Computed values

amorphous InGaZnO4, O atom (bonded to 2 In, 1 Ga and 1 Zn; to 2 In and 2 Ga without the defect; 2.44 Å from the defect) at an O vacancy holding two H (charge 0; as two H on metals; the missing O was bonded to 1 In and 2 Ga; nearest metals Ga at 2.0 Å, Ga at 2.0 Å, In at 2.4 Å, Zn at 2.9 Å and Zn at 3.0 Å) | LAK on r2SCAN geometries (remark: such values missed their lab check; a learned potential made the glass) | C_Q(¹⁷O): 4.23 MHz